Calculated properties

## RuAl (space group Pm-3m), In migration by the vacancy mechanism, on Al's site, paired with a vacancy of Al
optB86b-vdW on r2SCAN geometries results
remark: not checked against measurements; a structure wasn't relaxed in its final electronic state; the vacancy wasn't relaxed in its final electronic state; in the lowest pair an atom of Ru has filled the Al vacancy and left its own site empty
Eb(solute–vacancy), with Eb > 0 for attraction: 0.44 eV

## silicon (Si), (Se_Si + Sn_Si) complex, charge +1, spin 1/2, about C3v symmetry, nucleus: Si with 3 Si at 2.34 Å and 1 Se at 2.51 Å, with the most spin, mean of 3 alike
hybrid DFT (HSE06) results
remark: probably depends on the cell's size
∫(ρ↑ − ρ↓) dV over the atom's Voronoi cell: 0.125 electrons
l = 0 projected spin population in the atom's PAW sphere: 0.004 electrons
site-projected net spin of p character (PAW sphere): 0.043 electrons

## HfZrO4 (space group Pc), vacancy of O next to interstitial H, on the O site with 1 Hf + 2 Zr neighbours at a mean 2.11 Å, net spin 0 μB at charge -1 and 1 μB at charge -2, in a metastable form at charge -1
hybrid DFT (HSE06) results
mass-weighted atomic displacement between the relaxed -1 and -2 charge states: 3.12 amu^½ Å
maximum displacement of any atom between the q = -1 and q = -2 geometries: 0.24 Å

## intermediate complex in the ligand exchange TaH₂I₃ + BH₃ → TaH₃I₂ + BH₂I in the gas phase, singlet, with both the reactant and the product bonds
ωB97X-D3(BJ) results
d(B–I) for the bond formed by the reaction: 2.24 Å
Mayer bond order for the boron–iodine bond established in the course of the reaction: 0.90

## bare, unpassivated amorphous HfO₂, reacted acetylacetone (enol) (split into C5H7O2 (on Hf) and H (on O)), coverage 0.84 × 10¹⁴ cm⁻²
r2SCAN on r2SCAN+rVV10 geometries results
remark: one small patch, and a learned potential made the glass; other products may be lower
vacuum-level shift upon adsorption (vs. the adsorbate-free surface): -1.22 eV

## h-BN (space group P63/mmc), C on B's site next to a vacancy of N, at the measured lattice, charge -1, spin 1/2, about C1 symmetry, nucleus: N with 3 B at 1.42 to 1.63 Å, part of the defect, 2.8 Å from the atom with the most spin
hybrid DFT (HSE06) results
remark: this charge is never the stable one
¹⁴N HFC principal value Aii (lowest in magnitude): -0.06 MHz
¹⁴N A-tensor eigenvalue of intermediate magnitude: -0.11 MHz
largest-magnitude principal value of the ¹⁴N hyperfine tensor: 0.92 MHz
core spin-polarisation contribution to the ¹⁴N Fermi contact term: -0.18 MHz

## amorphous indium gallium zinc oxide with an atomic ratio of In:Ga:Zn = 1:1:4, Zn atom (bonded to 4 O; 3.73 Å from the defect) at interstitial H (charge -1; as a hydroxyl; nearest metals Zn at 2.3 Å, Zn at 2.5 Å, Zn at 2.5 Å, Zn at 2.6 Å and Ga at 2.9 Å)
LAK on r2SCAN geometries results
remark: such values missed their lab check; a learned potential made the glass; it may ionize in a larger cell; metals trap two of the electrons, and in HSE06 such forms are almost never as stable as charge +1; includes a lasting rearrangement of the glass
zinc-67 quadrupolar coupling C_Q: 32.4 MHz

## WN (space group Pm-3m), V migration by the interstitial mechanism
PBEsol on r2SCAN geometries results
remark: not checked against measurements; a lower path may be missing
migration energy for three-dimensional diffusion: 6.69 eV
solution energy at the highest saddle point, relative to bulk V: 4.94 eV